Crystal & Space group & System & Theory & Calculated direct band gap [eV] & lab value \\
\hline
rock-salt LiBr & - & - & vdW-DF2 & 4.881 & band gap 7.9 eV \\
ordered Zr$_{0.75}$Ti$_{0.25}$O$_2$ & I-42m, #121 & ε$_{biax}$ = +2% in the (001) plane & DFT-HSE06 & 4.913 & - \\